Computed values

a single Ni adatom on two layers of pseudomorphic Ni on Ru(0001) / GGA-PBEsol (remark: the same calculation in r2SCAN+rVV10 missed its lab check on metal adatoms; it's partly embedded in the top layer; the added element's arrangement is assumed) / adsorption energy referenced to the isolated gas-phase atom (negative if bound): -4.976 eV
NbP (I4$_1$md, #109), substrate-free layer, 0.67 nm thick, parallel to the (100) plane, 4-atomic-layer slab, ordered N adsorption on the top side at a coverage of 2.6 × 10¹⁴ atoms/cm² / PBEsol on rescaled r2SCAN geometries (remark: functionals differ widely on its moments) / highest atom-resolved magnetic moment: 0.00 μ_B
4H-SiC(000$\bar{1}$):H (one H per top C atom) following adsorption of 1.0 O per square nanometre, reaction O(g) → O(surface), surface area of 0.98 nm² per cell / r2SCAN+rVV10 (remark: this method missed its lab check on metals; a rebuilt layer, which a real surface needn't reach; on the hexagonally stacked one of this polytype's two terraces) / integral reaction energy at this coverage, averaged from zero coverage: -4.64 eV
single interstitial Ga atom in a-HfO$_2$, charge +2, Fermi level at the gap centre, ⟨lowest-energy site⟩ averaged over the simulation cells / r²SCAN (remark: not checked against measurements; a learned potential made the glass; charge or spin leaves the guest in some cells) / solution energy relative to bulk Ga: 0.54 eV / solution energy relative to a free Ga atom: -2.30 eV
SiH$_4$ adsorbed on Br-precovered (6.5 nm⁻²) Si-terminated NbSi$_2$(10$\bar{1}$2), in-plane cell area 1.53 nm² / rev-vdW-DF2 (remark: the surface itself rearranges) / d_Si–H of the adsorbed species: 1.49 Å
Re (P63/mmc), free-standing 3.11 nm thick (10-10) film, 26 atomic layers, both faces Re-terminated and cut 0.80 Å above the next layer, 300 K, current along [0001] / r²SCAN (remark: not checked against measurements) / ballistic electrical conductance per unit transverse length: 43.4 G₀/nm / Sharvin conductance per unit area: 1.08 ×10¹⁵ S/m² / ballistic conductance per unit area relative to bulk: 0.716 / electrical conductivity normalized to the bulk value for the same constant relaxation time: 0.522
CHCHCCHCCH* fragmentation step giving CHCCHCCH* + CH* on an Ir(100) slab / rev-vdW-DF2 (remark: this method missed its lab check) / intrinsic activation energy of the surface step, from the adsorbed reactant: 1.10 eV
Q³ α-cristobalite SiO$_2$(101) surface (4.9 SiOH nm⁻²), band of the Si-O stretch of OH bonded to Si (mixed with the bend of OH bonded to Si; motion of the slab's own bonds; 8 modes per cell) at the reacting site after the step O-SiMe3* + AlCl3 → O-AlCl2* + SiMe3Cl (earlier: SiMe3(NMe2) binds at O-H and loses NMe2 as HNMe2), in-plane cell area of 1.6 nm² / GGA-PBEsol (remark: not checked against measurements; the product may have lower forms; rough, from few k-points) / per-cell infrared absorption intensity summed over x and y in the surface plane: 810 km/mol